{"formula": "V2Al", "sg": "I4/mmm", "xc": "DFT-HSE06", "bulk modulus B0 [GPa]": 166}
{"formula": "Ir2Tl5", "sg": "C2/c", "xc": "HSE12s", "calculated bandgap energy [eV]": 0.00}